First-principles data

HSE run on c-BAs, Er atom occupying a B lattice site (remark: a charge may not be stable) finished: q_max (stable charge states) = 2 e
DD-PBE0 on HSE06 geometries run on w-AlN, Zn atom occupying an Al lattice site complexed with a Mg atom occupying an Al lattice site, charge 0, spin 1, about Cs symmetry, nucleus: N with 3 Al at 1.92 to 1.93 Å and 1 Zn at 2.13 Å, 3.36 Å from the atom with the most spin finished: ¹⁴N Fermi contact hyperfine constant = 7.23 MHz, ¹⁴N dipolar HFCC A_dip (A∥ = A_iso + 2A_dip) = 13.8 MHz, ¹⁴N NQCC = 5.34 MHz, site spin magnetisation (Voronoi-cell integration) = 0.585 electrons
r²SCAN run on RuSi in Pm-3m, Al migration by the interstitial mechanism finished: q_Bader(Al) at the transition state = 2.11 e, magnetic moment of Al at the transition state = 0 μ_B, relaxation volume ΔV_rel at the transition state = 26.6 Å³, nearest aluminum-silicon distance at the transition state = 2.16 angstrom, nearest aluminum-ruthenium distance at the transition state = 2.21 angstrom
transition-state theory on r2SCAN+rVV10 run on single Co adatom on W-substituted Ru(0001) (W in 1/4 of the top layer) (remark: not checked against measurements; the added element's arrangement is assumed) finished: per-path rate constant for hopping in the lowest-barrier direction at 25 °C = 8e+07 s⁻¹, per-path rate constant for hopping in the lowest-barrier direction at 100 °C = 6.4e+08 s⁻¹, per-path rate constant for hopping in the lowest-barrier direction at 250 °C = 7e+09 s⁻¹, per-path rate constant for hopping in the lowest-barrier direction at 400 °C = 2.6e+10 s⁻¹
r²SCAN run on non-crystalline Ga2O3, Ga atom (bonded to 5 O; 2.85 Å from the defect) at interstitial H (charge -1; as H on metal; nearest metals Ga at 1.6 Å, Ga at 2.8 Å, Ga at 2.9 Å, Ga at 3.0 Å and Ga at 3.2 Å) (remark: not checked against measurements; a learned potential made the glass; usually not the lowest form at this charge; without the cell's charged background, about 0.2 eV higher per unit of positive charge; with the core hole its sign may differ) finished: initial-state Ga 1s core-level binding energy shift relative to the Ga average in the defect-free film = -0.09 eV, ΔEB(Ga 1s, initial state) with respect to the same site in the defect-free cell = -0.32 eV
r2SCAN on HSE06 geometries run on θ-Al2O3 in C2/m, Ga on Al's site next to Mg on Al's site, charge +1, spin 1, on the Al site with 4 O at a mean 1.77 Å and the Al site with 6 O at a mean 1.93 Å, about C1 symmetry, nucleus: Al with 4 O at 1.73 to 1.83 Å, 1.83 Å from the atom with the most spin finished: aluminum-27 nuclear quadrupole coupling eQV_zz/h = 8.59 MHz, site spin magnetisation (Voronoi-cell integration) = -0.004 electrons
r²SCAN run on TiN in Fm-3m, No. 225, freestanding 1.06-nm-thick (100)-oriented thin film, slab of 5 atomic layers, ordered H adlayer (5.6 atoms/nm²) on the top surface (remark: this method missed its lab check on elements' work functions; the adsorbed layer is unstable against desorbing as molecules) finished: (Φ_top + Φ_bottom)/2 = 4.08 eV
r2SCAN+rVV10 run on Q³ α-cristobalite SiO2(101) surface (4.9 SiOH nm⁻²), band of the Si-O stretch of OH bonded to Si (mixed with the bend of OH bonded to Si; motion of the slab's own bonds; the lower in wavenumber of 2 such; 2 modes per cell) at the reacting site before the step O-H* + Ir(MeCp)(chd) → O-Ir(chd)* + MeCpH (chd = 1,3-cyclohexadiene), computational cell 1.6 nm² in area finished: average length of the stretching bonds = 1.630 angstrom, bond-projected interatomic force constant in Cartesian coordinates = 26.2 eV/Å², proportion of the band due to the named motion = 59 %
r2SCAN with HSE06 band edges run on ordered In0.25Al0.75As in P-43m, No. 215, Ni atom occupying an Al lattice site, ordered alloy, under the most favorable growth conditions for the defect, Δμ_Ni = -0.36 eV and Δμ_Al = -1.02 eV relative to the elemental phases (remark: not checked against measurements) finished: formation energy in the 0 charge state with the Fermi level at the valence band maximum = 1.76 eV, formation energy in the -1 charge state with the Fermi level at the valence band maximum = 2.40 eV, formation energy in the -2 charge state with the Fermi level at the valence band maximum = 4.20 eV, formation energy in the -3 charge state with the Fermi level at the valence band maximum = 6.75 eV, formation energy with the Fermi level at midgap = 1.32 eV
HSE run on wurtzite ZnO in P6_3mc, No. 186, vacant O site complexed with a Li atom occupying a Zn lattice site, charge 0, spin 1/2, about Cs symmetry, nucleus: O with 4 Zn at 1.95 to 1.99 Å, 1.95 Å from the atom with the most spin, mean of 2 alike (remark: this charge is never the stable one) finished: principal component of A(¹⁷O) with the smallest absolute value = -16.5 MHz, ¹⁷O principal hyperfine coupling constant (middle by magnitude) = -16.6 MHz, ¹⁷O A-tensor eigenvalue of largest magnitude = -27.8 MHz, core-polarization contribution to the ¹⁷O isotropic hyperfine coupling constant = 2.71 MHz
r2SCAN with semicore states run on amorphous Ga-Zn oxide (Ga:Zn = 5:1), O atom (bonded to 2 Ga and 1 Zn at 1.80 to 2.07 Å), defect-free, quenched sample 4 (remark: such values missed their lab check; a learned potential made the glass) finished: ¹⁷O quadrupolar coupling constant C_Q = -4.05 MHz
r2SCAN ΔSCF on r2SCAN+rVV10 geometries run on structurally distorted (100)-oriented cubic TaN with a bare surface, F atom (bonded to W) of intact adsorbed WF6, coverage 0.65 × 10¹⁴ cm⁻² (remark: not checked against measurements; the thin slab distorts; the surface is metastable, as it has a lower form; a lower magnetic state wasn't used; the slab is probably too thin, so it may be 0.4 eV off; a bond of the surface opens) finished: ΔBE(F 1s) vs. F bonded to W in WF6(g) (adsorbate-free surface work function Φ added) = -6.67 eV, F 1s BE shift, initial-state part (adsorbate-free surface WF added, reference: F bonded to W in gas-phase WF6) = -4.40 eV, F 1s BE shift due to final-state effects, referenced to F bound to W in WF6 vapor (WF of the adsorbate-free surface added to the BE) = -2.27 eV
r2SCAN ΔSCF on r2SCAN+rVV10 geometries run on (001)-oriented monoclinic HfO2 after surface hydroxylation (7.6 × 10¹⁴ OH/cm² in bridging sites), surface Hf atom (bonded to 6 O, and to O of the adsorbate; 1.1 Å below the adsorbate-free surface's top heavy atom) beside adsorbed atomic O, coverage 0.95 × 10¹⁴ cm⁻² (remark: its lab check passed, but had no case like this; less sure for a transition metal in a compound) finished: ΔBE(Hf 4f7/2) vs. the substrate peak = 0.12 eV, initial-state term of ΔEB(Hf 4f7/2) relative to the substrate line = -0.16 eV, screening component of the substrate-referenced hafnium 4f7/2 binding-energy shift = 0.28 eV
HSE run on zinc-blende InP in F-43m, Sb on In's site, in its lowest form at each charge finished: (+2/+1) charge transition level above the VBM = 0.86 eV, pressure coefficient of ε(+2/+1) − EV = 16 meV/GPa, rate of change with pressure of EC − ET for the (+2/+1) level = 72 meV/GPa
HSE06-D3//r2SCAN+rVV10 run on acetylacetone (enol) adsorbed on zinc-blende ZnS(110), with one H2S for each top Zn, a third of them split into SH and H, intact molecule, surface coverage 0.82 nm^-2 (remark: not checked against measurements) finished: ΔE_ads (negative means binding) = -0.63 eV
B3LYP-D4/C-PCM run on the first intermediate in the aqueous cleavage of the Zr-O bond of ZrF3-OZr(OH)3 (a cluster model of ZrO2) by HF, 3 further explicit waters, etchant at 1 mol/L, a path on which the metal first binds the new group; at this point: with the bond whole and a new group other than water on the metal finished: distance between the central Zr and the leaving O = 1.968 angstrom